Calculations on Nb3Sb2Te5 in I-43m with TASK yield a calculated largest gap near EF of 1.245 eV and a calculated electronic gap between occupied and empty levels of 1.245 eV.
With hybrid DFT (HSE06), we obtain for a neutral S antisite on the Se site (S_Se) in HfSn3S6Se2 in C2/m (periodic cell with 24 atoms) a calculated largest gap near EF of 1.298 eV and a calculated electronic gap between occupied and empty levels of 1.298 eV.
With hybrid DFT (HSE06), we obtain for a neutral Al vacancy in Ga4AlSb5 in I-4m2 (50-atom cell) a calculated largest gap near EF of 0.770 eV and a calculated electronic gap between occupied and empty levels of 0.000 eV. Experiment gives Al0.2Ga0.8Sb (alloy, F-43m) a band gap of 0.94 eV (300 K, cast ingot, p-type 8.6e17 to 2.8e18 cm-3, optical).
Calculations on the neutral Na self-interstitial (Na_i) in NaCuClI in P3m1 (periodic cell with 36 atoms) with DFT (PBEsol) yield a calculated largest gap near EF of 1.121 eV and a calculated electronic gap between occupied and empty levels of 0.000 eV.
Calculations on Ca2Mg2CuP3 in P6_3/mmc with RS-DDH yield a calculated largest gap near EF of 1.123 eV and a calculated electronic gap between occupied and empty levels of 1.123 eV.
With DSH, we obtain for scandium aluminate perovskite in Pnma a calculated largest gap near EF of 8.325 eV and a calculated electronic gap between occupied and empty levels of 8.325 eV.
Calculations on a neutral Se antisite on the S site (Se_S) in Rb2As2SSe3 in P1 (periodic cell with 32 atoms) with hybrid DFT (HSE06) yield a calculated largest gap near EF of 2.252 eV and a calculated electronic gap between occupied and empty levels of 2.252 eV.
With hybrid DFT (HSE06), we obtain for a neutral F vacancy (V_F) in rorisite (CaFCl) (biaxially strained by +1.2% in the (001) plane, cell of 24 atoms) a calculated largest gap near EF of 4.634 eV, a calculated electronic gap between occupied and empty levels of 1.593 eV, a total spin moment ms of the cell of 1 μB and a highest spin magnetic moment among all atomic sites of 0.037 μB.
With r2SCANh, we obtain for a substitutional Ta impurity at the Fe site (Ta_Fe) (site 2 of 2) in β-iron disilicide (site fraction 1/16) (remark: doubtful) a calculated largest gap near EF of 1.063 eV. Measurements on undoped FeSi2 (β, Cmce) find a band gap of 0.85 eV (direct).
With hybrid DFT (HSE06), we obtain for a neutral Ti-on-Si antisite in TiSiO4 in P-421m (48-atom cell) a calculated largest gap near EF of 3.304 eV and a calculated electronic gap between occupied and empty levels of 3.304 eV.
With DFT (PBEsol), we obtain for Sn substituting for Bi in NaBiZr2O6 in R3 (1 in 4) a calculated largest gap near EF of 1.458 eV and a calculated electronic gap between occupied and empty levels of 0.238 eV.
Calculations on a neutral F vacancy in SrPdF6 in R-3 (32-atom cell) with hybrid DFT (HSE06) yield a calculated largest gap near EF of 3.435 eV, a calculated electronic gap between occupied and empty levels of 3.435 eV, a total spin moment ms of the cell of 1 μB and a highest spin magnetic moment among all atomic sites of 0.632 μB.
With hybrid DFT (HSE06), we obtain for a substitutional Sn impurity at the Sb site (Sn_Sb) (site 1 of 3) in Al6P2AsSb3 in P3m1 (site fraction 1/12) (remark: doubtful) a calculated largest gap near EF of 0.435 eV, a total spin moment ms of the cell of 0.000 μB and a highest spin magnetic moment among all atomic sites of 0.000 μB.
With hybrid DFT (HSE06), we obtain for a substitutional Mg impurity at the In site (Mg_In) in InAl5As6 in C2 (site fraction 1/4) a calculated largest gap near EF of 2.018 eV and a calculated electronic gap between occupied and empty levels of 0.000 eV.
Calculations on a neutral Ra vacancy (V_Ra) in RaSr2S3 in P-3m1 (periodic cell with 24 atoms) with r2SCAN+D3(BJ) (remark: doubtful: the moment doesn't fit the electron count, so bands are partly filled on this k-mesh) yield a calculated largest gap near EF of 2.903 eV and a calculated electronic gap between occupied and empty levels of 0.000 eV.
Calculations on a substitutional Si impurity at the O site (Si_O) (site 1 of 3) in tantala in Pmmn (x_Si = 2.5%) with hybrid DFT (HSE06) yield a calculated largest gap near EF of 1.763 eV and a calculated electronic gap between occupied and empty levels of 0.947 eV. Experiment gives undoped Ta2O5 (phase not stated) a band gap of 4.0 eV.
With hybrid DFT (HSE06), we obtain for ordered Ga0.25Al0.75Sb in Cc a calculated largest gap near EF of 1.614 eV and a calculated electronic gap between occupied and empty levels of 1.614 eV.
With evGW0@r2SCAN, we obtain for a substitutional Rh impurity at the Zn site (Rh_Zn) in zinc telluride (site fraction 1/16) (remark: doubtful) a calculated largest gap near EF of 1.111 eV. In the lab, undoped ZnTe (sphalerite, F-43m) shows a band gap of 2.25 eV (at Γ).
Calculations on a substitutional Re impurity at the Nb site (Re_Nb) in Ba3SrNb2O9 in P-3m1 (x_Re = 25%) with DD-RSH-CAM (remark: doubtful) yield a calculated largest gap near EF of 2.093 eV.
Calculations on a neutral S vacancy (V_S) (next to 1 Ag and 3 Cr) in Ag2Cr3TaS8 in R-3m (periodic cell with 28 atoms) with hybrid DFT (HSE06) yield a calculated largest gap near EF of 1.005 eV, a calculated electronic gap between occupied and empty levels of 1.005 eV, a total spin moment ms of the cell of 18 μB and a highest spin magnetic moment among all atomic sites of 3.126 μB.
With hybrid DFT (HSE06), we obtain for a neutral Se antisite on the S site (Se_S) (site 5 of 5) in MgZn5S5Se in P3m1 (periodic cell with 48 atoms) a calculated largest gap near EF of 2.720 eV and a calculated electronic gap between occupied and empty levels of 2.720 eV.
With DFT (LDA), we obtain for niobium oxytribromide in P-42_1m a calculated largest gap near EF of 1.832 eV and a calculated electronic gap between occupied and empty levels of 1.832 eV.
With DFT (PBEsol), we obtain for Ba2TeS4 in P2_1/m a calculated largest gap near EF of 1.321 eV and a calculated electronic gap between occupied and empty levels of 1.321 eV.
Calculations on a neutral Te vacancy (V_Te) (next to 1 Cd and 3 Hg) in Cd2Hg4Se3Te3 in Cm (periodic cell with 36 atoms) with hybrid DFT (HSE06) yield a calculated largest gap near EF of 1.021 eV and a calculated electronic gap between occupied and empty levels of 1.021 eV.
With hybrid DFT (HSE06), we obtain for a substitutional Co impurity at the W site (Co_W) in tetragonal tungsten(VI) oxide in P4/ncc (site fraction 1/8) a calculated largest gap near EF of 1.448 eV, a calculated electronic gap between occupied and empty levels of 1.448 eV, a total spin moment ms of the cell of 3 μB and a highest spin magnetic moment among all atomic sites of 0.899 μB. Experiment gives undoped WO3 (P21/c) a band gap of 2.8 eV (approximate).
With rVV10, we obtain for Br substituting for Cl in ZrCl2I2 in P2/c (1 in 12) a calculated largest gap near EF of 1.984 eV and a calculated electronic gap between occupied and empty levels of 1.984 eV.
With DFT (LDA), we obtain for Ge2S3Se in Cm a calculated largest gap near EF of 1.461 eV and a calculated electronic gap between occupied and empty levels of 1.461 eV.
Calculations on Li2CaMgCl6 in R3 with PBEsol+D3(BJ) yield a calculated largest gap near EF of 5.653 eV and a calculated electronic gap between occupied and empty levels of 5.653 eV.
With hybrid DFT (HSE06), we obtain for a neutral Si-on-Hf antisite in HfGeSi2O8 in Immm (48-atom cell) a calculated largest gap near EF of 4.441 eV and a calculated electronic gap between occupied and empty levels of 4.441 eV.
With HISS+SOC, we obtain for MgZn2Se2Te in P3m1 a calculated largest gap near EF of 1.390 eV and a calculated electronic gap between occupied and empty levels of 1.390 eV.
Calculations on the neutral Zn self-interstitial (Zn_i) in IGZO in R3m (periodic cell with 28 atoms) with HSEsol yield a calculated largest gap near EF of 2.093 eV and a calculated electronic gap between occupied and empty levels of 0.198 eV. In the lab, undoped InGaZnO4 (phase not stated) shows a band gap of 3.4 eV.
Calculations on a substitutional Co impurity at the Ge site (Co_Ge) (4-fold site) in germanium nitride in I4_1/amd (site fraction 1/12) with hybrid DFT (HSE06) (remark: doubtful: the moment doesn't fit the electron count, so bands are partly filled on this k-mesh) yield a calculated largest gap near EF of 1.498 eV, a calculated electronic gap between occupied and empty levels of 0.000 eV, a total spin moment ms of the cell of 1.75 μB and a highest spin magnetic moment among all atomic sites of 2.118 μB.